Computed values

formula; space group; theory; energy of formation [eV per atom]
KCeSiS4; P21; r²SCAN+rVV10; -1.7
HgSn3SbAs; P21/m; r²SCAN+rVV10; 0.0
CsFeMo2O8; P-3m1; r²SCAN+U; -2.0
CaAu10Ga2; Fmmm; r2SCAN; -0.2